transition-state theory on HSE06-D3(BJ)//r²SCAN+rVV10 gives the reaction O-[C5H13O2Si]* + HfCp(NMe2)3 → O-Hf(C5H5)(NMe2)2* + [C5H13O2Si]NMe2 (HfCp(NMe2)3 = (cyclopentadienyl)tris(dimethylamido)hafnium) at a full inhibitor layer of trimethoxy(propyl)silane (bound by Si(nPr)(OMe)3 + H* → SiC5H13O2* + CH4O; 2.8 per nm²), less one molecule per cell, on non-crystalline SiO2 with 4.1 surface OH groups per square nanometer (surface cell area 1.45 nm², p = 10 Pa) (remark: not checked against measurements; an unconfirmed saddle; one patch of a glass that a learned potential made; the slab has a lower form; with estimated vibrations) a lg(k/s⁻¹) for the reaction starting from the adsorbed state, 250 °C of -17.3. transition-state theory on rev-vdW-DF2//r²SCAN+rVV10 predicts that the reaction [C2H3O2]* + RuCp2 → C5H5* + [C2H3O2]Ru(C5H5) (RuCp2 = bis(cyclopentadienyl)ruthenium) at a full inhibitor layer of acetic acid (bound by AcOH + NH2* → C2H3O2* + NH3; 4.3 per nm²) on amorphous Si3N4 with 4.3 NH2 and 4.3 NH per 100 Å² of surface (surface cell area 1.16 nm², p = 10 Pa) (remark: not checked against measurements; from a constrained structure, not a true saddle; its edge-sharing tetrahedra may be unusually reactive; one patch of a glass that a learned potential made; the slab has a lower form; with estimated vibrations) has a lg(k/s⁻¹) for the reaction starting from the adsorbed state, 250 °C of -34.0.